formula, space group, system, functional, remark, result
titanium silicide (TiSi2), "Fddd, #70", "freestanding 0.64-nm-thick (001)-oriented thin film, with a the shortest axis and c the longest, 3 atomic layers, with 5.1 F atoms/nm² adsorbed in an ordered layer on the top face", RPBE on rescaled r2SCAN geometries, functionals differ widely on its moments, largest atomic magnetic moment 0.00 μB
2H-AlN, -, "arsenic atom occupying an aluminum lattice site, charge -1, spin 1/2, about Cs symmetry, nucleus: Al with 4 N at 1.83 to 1.91 Å, 3.42 Å from the atom with the most spin, mean of 2 alike", HSE, this charge is never the stable one, quadrupole coupling eQVzz/h of ²⁷Al -6.07 MHz; field-gradient asymmetry η 0.32; net spin on the atom (in its Voronoi cell) 0.001 electrons; net s spin on the atom (in its PAW sphere) -0.001 electrons; net p spin on the atom (in its PAW sphere) -0.001 electrons; net d spin on the atom (in its PAW sphere) 0.001 electrons